* GeSe(100)/MgB₄(001) heterojunction, coincidence cell 2: r2SCAN+rVV10 with HSE06 band edges valence offset (film less substrate) -0.586 eV, conduction offset (film less substrate) 0.0715 eV
* amorphous Ga₀.₇Si₀.₃O₁.₆₅/GaN interface: r2SCAN with hybrid band edges (remark: a learned potential made the glass; this method failed a lab check: barrier for electrons) electron barrier 1.50 eV
* TaSi₂(0001) grown on CuAl₂(110), coincidence cell 2: r2SCAN+rVV10 work of separation 2.82 J/m², shortest distance across 2.39 Å, contact potential -0.0561 eV
* PtSe₂(0001) on top of La₂SiO₅(101̄): r2SCAN+rVV10 with HSE06 band edges (remark: this method failed a lab check: a barrier's change between two metals on one substrate) electron barrier 4.09 eV, hole barrier 2.15 eV
* Fm-3m Al(111) on Pm-3m YPt3(111), fit 2: r2SCAN+rVV10 work of separation 4.03 J/m², shortest distance across 2.52 Å, contact potential -0.230 eV
* Pm-3m ScAl3(110) on P63/mmc SrAgP(10-10): r2SCAN+rVV10 shortest distance across 2.36 Å, interface dipole 0.241 eV
* Pd(001) coating on Ta₂O₅(110) (B-type pentoxide structure): r2SCAN+rVV10 (remark: this method failed a lab check: a work of adhesion's change between two substrates) work of separation 1.25 J/m², work of adhesion (at most twice the metal's surface energy) 1.25 J/m², contact angle 114 degrees
* Cu(100) grown on polar orthorhombic ZrO₂(110), coincidence cell 3: r2SCAN+rVV10 (remark: this method failed a lab check: work of separation) work of separation 1.52 J/m²
* Zr₂Ga₃ in Fdd2, No. 43: r2SCAN formation energy -0.69 eV per atom
* Re₃Ti in contact with amorphous HfO₂: r2SCAN with HSE06 band edges (remark: a learned potential made the glass; doubtful) hole barrier 4.03 eV
* 1L-WS₂/1L-MoₓW₁₋ₓS₂ (x = 0.75): r2SCAN+rVV10 with HSE06 band edges electron barrier from the lower sheet into the upper 0.269 eV
* SrGeO₃(101̄)/AlF₃(011̄2) heterojunction: r2SCAN+rVV10 with HSE06 band edges valence offset (film less substrate) 3.86 eV, conduction offset (film less substrate) -1.62 eV
* YTa₂N₄ in Pnma, No. 62: r2SCAN density 10.26 g/cm³, energy above competing phases 75 meV/atom, cohesive energy 7.09 eV/atom, states at Fermi level 0.28 per eV per atom
* Li₂Tl in Cmcm, No. 63: r2SCAN formation energy -0.28 eV per atom
* 1L GaS supported on RuO₂(110): r2SCAN+rVV10 with HSE06 band edges (remark: this method failed a lab check: a barrier's change between two contacts, against spectra) electron barrier 1.87 eV, hole barrier 1.41 eV
* RbAgO(100) grown on MoSe₂(0001): r2SCAN+rVV10 work of separation 0.171 J/m², shortest distance across 3.29 Å, interface dipole -1.11 eV
* hexagonal BN(0001) grown on Ag₂MoO₄(110): r2SCAN+rVV10 work of separation 0.381 J/m², shortest distance across 2.40 Å, interface dipole -0.846 eV
* body-centered cubic W(110) grown on hexagonal Co(0001), coincidence cell 2: r2SCAN+rVV10 work of separation 5.40 J/m², shortest distance across 2.53 Å, contact potential 0.00195 eV
* Nb₃Si in contact with amorphous Al₂O₃: r2SCAN with HSE06 band edges (remark: a learned potential made the glass; doubtful) hole barrier 4.39 eV
* Au(001) coating on SiO₂(001) (α-cristobalite structure): r2SCAN+rVV10 spacing 1.09 Å
* interface of β-(AlₓGa₁₋ₓ)₂O₃ (x = 0.25) with β-AlₓIn₁₋ₓGaO₃ (x = 0.75) grown on β-Ga₂O₃(2̄01): a dielectric-dependent hybrid + SOC electron barrier from the first layer into the second 0.193 eV, calculated first layer's gap 5.41 eV, calculated second layer's gap 5.53 eV
* cubic TaN(100) grown on hexagonal BN(0001): r2SCAN+rVV10 (remark: this method failed a lab check: work of separation) work of separation 0.528 J/m²
* TmTl(110) grown on CdZnTe₂(100) [zincblende (110)]: r2SCAN+rVV10 shortest distance across 2.82 Å, interface dipole -0.183 eV
* 1L-CF/1L-PdSe₂: r2SCAN+rVV10 with HSE06 band edges electron barrier from the lower sheet into the upper -0.341 eV